r2SCAN+rVV10 predicts that Ag2PbSnBr6 (R-3) has an occupied Sn 5s band center relative to the valence band maximum of -5.30 eV, a number of 5p electrons per tin atom in filled states of 1.5, a number of 4p electrons per bromine atom in filled states of 5.4 and an occupied Br 4p band center relative to the valence band maximum of -2.70 eV. r2SCAN+rVV10 gives MgZnInBr5 (C2/c) an occupied Br 4p band center relative to the valence band maximum of -2.52 eV. r2SCAN+U+rVV10 gives TlAgCo2Cl6 (C2/c) an occupied Co 3d band center relative to the valence band maximum of -3.75 eV, a number of 3p electrons per chlorine atom in filled states of 5.6 and an occupied Cl 3p band center relative to the valence band maximum of -2.88 eV. r2SCAN+rVV10 gives FeIn2S4 (I-42m) an occupied S 3p band center relative to the valence band maximum of -3.43 eV. r2SCAN+rVV10 gives CsK2BP2 (C2/c) an occupied P 3p band center relative to the valence band maximum of -1.57 eV. r2SCAN+rVV10 predicts that ThTe2I2 (C2/m) has an occupied Te 5p band center relative to the valence band maximum of -1.97 eV, a number of 5p electrons per iodine atom in filled states of 5.2 and an occupied I 5p band center relative to the valence band maximum of -2.40 eV. r2SCAN+rVV10 gives Tl9ScTe6 (I4/m) an occupied Te 5s band center relative to the valence band maximum of -10.71 eV, a number of 5p electrons per tellurium atom in filled states of 4.4 and an occupied Te 5p band center relative to the valence band maximum of -2.03 eV. r2SCAN+rVV10 gives InSiSe (R-3m) an occupied Se 4p band center relative to the valence band maximum of -3.00 eV. r2SCAN+rVV10 predicts that K3LiZr2Te6 (C2/m) has an occupied Te 5p band center relative to the valence band maximum of -2.03 eV. r2SCAN+rVV10 predicts that Fr2RbCmCl6 (Fm-3m) has an occupied Cl 3p band center relative to the valence band maximum of -1.44 eV. r2SCAN+rVV10 predicts that Cs3SnTe3 (C2/c) has an occupied Te 5s band center relative to the valence band maximum of -9.89 eV, a number of 5p electrons per tellurium atom in filled states of 4.9 and an occupied Te 5p band center relative to the valence band maximum of -1.09 eV. r2SCAN+U+rVV10 predicts that TlMnSn2Cl8 (P-1) has an occupied Sn 5s band center relative to the valence band maximum of -4.38 eV, a number of 5p electrons per tin atom in filled states of 1.4, a number of 3p electrons per chlorine atom in filled states of 5.4 and an occupied Cl 3p band center relative to the valence band maximum of -2.31 eV. r2SCAN+U predicts that RbSrNpBr6 (P-31c) has an occupied Br 4p band center relative to the valence band maximum of -2.29 eV. r2SCAN+rVV10 predicts that Ba3Ge2P4 (C2/c) has an occupied P 3p band center relative to the valence band maximum of -1.85 eV. r2SCAN+rVV10 gives KTlCaBr6 (P-31c) an occupied Br 4p band center relative to the valence band maximum of -0.92 eV. r2SCAN+rVV10 predicts that AsTeSe2 (P1) has an occupied Te 5p band center relative to the valence band maximum of -2.74 eV, a number of 4p electrons per selenium atom in filled states of 4.3 and an occupied Se 4p band center relative to the valence band maximum of -3.00 eV.